1. LaZn10Al2 (space group Fmmm, #69): r2SCAN modulus of rigidity 53 GPa, Young's modulus 132 GPa